First-principles data

Q: What does r2SCAN give for CaTe2O7 (space group Imma)?
A: The bulk modulus is 108 GPa.